First-principles data

According to ωB97M-V//ωB97X-D3(BJ), loss of H⁻ from gaseous BH(OH)⁻ to give B(OH) (remark: not checked against measurements) has a dissociation energy at 0 K of 1.58 eV.
According to LAK on r2SCAN geometries, a Ga atom (bonded to 4 O; 3.96 Å from the defect) at an O vacancy (charge +2; the missing O was bonded to 3 Ga; nearest metals Ga at 1.9 Å, Ga at 2.0 Å, Ga at 2.1 Å, Ga at 2.7 Å and Ga at 2.9 Å) in amorphous Ga2O3 (remark: such values missed their lab check; a learned potential made the glass) has a ⁷¹Ga QCC (C_Q) of -20.1 MHz.
According to B2GP-PLYP-D3(BJ)//ωB97X-D3(BJ), the gas-phase dissociative ionization e⁻ + MgCl(OSiMe3) → Mg(OSiMe3) + Cl⁺ + 2 e⁻ (remark: not checked against measurements) has a thermodynamic threshold (T = 0 K) of 17.59 eV.
According to transition-state theory on optB88-vdW//r2SCAN+rVV10, (benzene)(1,3-cyclohexadiene)ruthenium adsorbed on a full inhibitor layer of acetic acid (bound by AcOH + OH* → C2H3O2* + H2O; 3.4 per nm²) on amorphous SiO$_2$ surface bearing 4.1 OH groups per nm² (lateral cell area 1.45 nm², under 10 Pa of gas) (remark: not checked against measurements; one patch of a glass that a learned potential made; the slab has a lower form; with estimated vibrations) has a base-10 logarithm of the equilibrium fractional coverage of the intact adsorbate at 250 °C, without reactions of -5.6.
According to RPBE//r2SCAN+rVV10, the reaction H* + H* → H2(g) (recombinative desorption) at two neighbouring top atoms (Ga-H and Ga-H) on H-covered GaN(0001), with one In atom in the nearest like top site that isn't bonded to the site (fractional H surface coverage 0.75, slab supercell with 1.05 nm² surface area per side) (remark: r2SCAN+rVV10 missed its lab check on barriers; a state may be no true minimum) has a barrier for the back reaction of the adsorbed products of 0.29 eV.
According to CCSD(T)//PBE0-D3(BJ), the gas-phase reaction Sc(SH)3 → Sc(SH)2 + SH (remark: not checked against measurements) has a bond dissociation enthalpy (BDE) at 298 K of 386.3 kJ mol⁻¹.
According to r2SCAN+rVV10, an O atom (in ClMoO2; bonded to Mo; one of 2 alike) of the adsorbed product of the step O-H* + MoO2Cl2 → O-MoO2Cl* + HCl on Ge(100)-(2×1) with one OH and one H coadsorbed on each dimer in a non-alternating arrangement along the row (adsorbate coverage of 0.78 per nm²) (remark: the product may have lower forms) has an internuclear distance of the oxygen-molybdenum bond of 1.69 Å and a Δz above the uppermost heavy atom of the adsorbate-free surface of 1.3 Å.
At the LDA on rescaled PBEsol geometries level, the (553) surface of TiN (Fm-3m) (unreconstructed, vicinal to N-ended (111), second lowest-energy edge termination in PBEsol at midway chemical potentials, whose least coordinated atom is N with 2 neighbours, with 0.33 more N atoms per period than the crystal and its terraces would have) (remark: not checked against measurements) shows a workfunction of 7.46 eV. Measurements on TiN (Fm-3m) find a work function of 4.7 eV.